Computed values

| compound | system | method | remark | minimum energy thermochemically required for the reaction at 0 K [eV] |
|---|---|---|---|---|
| gas-phase reaction e + Rh(CO) → Rh⁺ + CO + 2e | - | CCSD(T)//ωB97X-D3(BJ) | not checked against measurements; a large triples correction; an atom's spin-orbit lowering may be too small | 9.57 |
| polar dissociation of an isolated WO2Br molecule to WOBr⁺ and O⁻ by electron impact | - | PBE0-D3(BJ)//ωB97X-D3(BJ) | not checked against measurements | 13.95 |
| the gas-phase ion-pair formation e⁻ + ReO2F → ReOF⁺ + O⁻ + e⁻ | - | PBE0-D3(BJ)//ωB97X-D3(BJ) | not checked against measurements | 14.46 |
| electron-impact cracking of MnBr(CO) gas to MnBr⁺ + CO + 2e⁻ | - | r2SCAN-D4//ωB97X-D3(BJ) | not checked against measurements | 8.77 |
| gas-phase dissociative ionization e⁻ + Zr(OtBu) → Zr⁺ + OtBu + 2 e⁻ | - | ωB97M-V//ωB97X-D3(BJ) | not checked against measurements; an atom's spin-orbit lowering may be too small | 11.44 |
| the gas-phase dissociative electron attachment e⁻ + AlH(OMe)2 → Al(OMe)2 + H⁻ | - | B2GP-PLYP-D3(BJ)//ωB97X-D3(BJ) | not checked against measurements | 3.08 |
| gas-phase dissociative electron attachment e⁻ + MgCpBr → MgCp + Br⁻ | - | B2GP-PLYP-D3(BJ)//ωB97X-D3(BJ) | not checked against measurements | 1.02 |
| dissociative ionization of gas-phase WFCl by electron impact to give WF⁺ + Cl + 2e⁻ | - | PBE0-D3(BJ)//ωB97X-D3(BJ) | not checked against measurements; a ground state's spin is unsure | 12.66 |
| dissociative (e,2e) ionization of gas-phase RuO(OH) to OH⁺ and neutral RuO | - | PBE0-D3(BJ)//ωB97X-D3(BJ) | not checked against measurements; a ground state's spin is unsure | 16.50 |
| gas-phase dissociative electron attachment e⁻ + SiH3(NHtBu) → SiH3 + NHtBu⁻ | - | ωB97M-V//ωB97X-D3(BJ) | not checked against measurements | 3.42 |
| gas-phase dissociative ionization e⁻ + AlH(nPr) → Al(nPr) + H⁺ + 2 e⁻ | - | ωB97M-V//ωB97X-D3(BJ) | not checked against measurements | 15.36 |
| gas-phase dissociative ionization e⁻ + Zn(OtBu) → Zn + OtBu⁺ (rearranged) + 2 e⁻ | - | B2GP-PLYP-D3(BJ)//ωB97X-D3(BJ) | not checked against measurements | 7.18 |
| gas-phase dissociative ionization e⁻ + Ti(NHMe)(OMe)3 → Ti(NHMe)(OMe)2 + OCH3⁺ (rearranged) + 2 e⁻ | - | B2GP-PLYP-D3(BJ)//ωB97X-D3(BJ) | not checked against measurements | 11.40 |
| electron-attachment-induced fragmentation of vapor-phase WOF into WF⁻ and neutral O | - | r2SCAN-D4//ωB97X-D3(BJ) | not checked against measurements | 6.86 |
| SiCl3SiHCl + Cl⁻ channel of DEA to gaseous Si2HCl5 | parent molecule: pentachlorodisilane | ωB97M-V//ωB97X-D3(BJ) | not checked against measurements | 1.06 |
| the gas-phase dissociative ionization e⁻ + CrO2(NH2)2 → CrO(NH2)2⁺ + O + 2 e⁻ | - | r2SCAN-D4//ωB97X-D3(BJ) | not checked against measurements; the double hybrid and the other functionals disagree; a structure keeps a stray imaginary mode | 13.12 |
| Ru(O)H + H⁻ channel of DEA to gaseous Ru(O)H2 | - | PBE0-D3(BJ)//ωB97X-D3(BJ) | not checked against measurements | 2.07 |
| gas-phase ion-pair formation e⁻ + SnCl3(NMe2) → SnCl2(NMe2)⁺ + Cl⁻ + e⁻ | - | r2SCAN-D4//ωB97X-D3(BJ) | not checked against measurements | 7.67 |
| dissociative ionization of gas-phase MoSF3 by electron impact to give MoSF2⁺ + F + 2e⁻ | - | CCSD(T)//ωB97X-D3(BJ) | not checked against measurements; some of this molecule's thresholds have a large triples correction | 13.50 |
| gas-phase dissociative ionization e⁻ + SiMe3(NEtMe) → SiMe2(NEtMe)⁺ + CH3 + 2 e⁻ | - | PBE0-D3(BJ)//ωB97X-D3(BJ) | not checked against measurements | 9.12 |
| polar dissociation of an isolated VOF molecule to VF⁺ and O⁻ by electron impact | - | ωB97M-V//ωB97X-D3(BJ) | not checked against measurements; unsure, as CCSD(T) disagrees | 12.13 |
| dissociative (e,2e) reaction of gas-phase CoF(CO)2 leading to neutral Co(CO)2 and the F⁺ ion | - | PBE0-D3(BJ)//ωB97X-D3(BJ) | not checked against measurements; the double hybrid and the other functionals disagree | 22.02 |
| dissociative (e,2e) reaction of gas-phase PHF2 leading to neutral PHF and the F⁺ ion | - | CCSD(T)//ωB97X-D3(BJ) | not checked against measurements | 22.52 |
| gas-phase dissociative ionization e⁻ + SbH2(SMe) → SbH(SMe) + H⁺ + 2 e⁻ | - | CCSD(T)//ωB97X-D3(BJ) | not checked against measurements | 16.26 |
| dissociative electron ionisation of isolated Rh(N2) (products: Rh, N2⁺, 2 e⁻) | - | B2GP-PLYP-D3(BJ)//ωB97X-D3(BJ) | not checked against measurements; a ground state's spin is unsure; an atom's spin-orbit lowering may be too small | 16.55 |
| gas-phase dissociative electron attachment e⁻ + Ge(allyl)Cl3 → Ge(allyl)Cl2 + Cl⁻ | - | PBE0-D3(BJ)//ωB97X-D3(BJ) | not checked against measurements | 0.37 |
| the gas-phase dissociative ionization e⁻ + ZnCl2(CO) → ZnCl(CO) + Cl⁺ + 2 e⁻ | - | ωB97M-V//ωB97X-D3(BJ) | not checked against measurements; a ligand is only loosely held, with no true bond | 17.47 |
| dissociative (e,2e) ionization of gas-phase GeCl(NH2) to NH2⁺ and neutral GeCl | - | ωB97M-V//ωB97X-D3(BJ) | not checked against measurements | 14.86 |
| the gas-phase dissociative electron attachment e⁻ + Y(OH)3 → Y(OH)2 + OH⁻ | - | r2SCAN-D4//ωB97X-D3(BJ) | not checked against measurements | 3.54 |
| gas-phase dissociative ionization e⁻ + Al(OEt)2 → Al(OEt)⁺ + OEt + 2 e⁻ | - | CCSD(T)//ωB97X-D3(BJ) | not checked against measurements; a structure keeps a stray imaginary mode | 11.38 |
| the gas-phase dissociative electron attachment e⁻ + SiMe2F → SiMe2⁻ + F | - | CCSD(T)//ωB97X-D3(BJ) | not checked against measurements | 5.04 |
| gas-phase dissociative electron attachment e⁻ + 1-C4H8 → CH3CHCHCH2⁻ + H | parent molecule: 1-butene | ωB97M-V//ωB97X-D3(BJ) | not checked against measurements | 3.10 |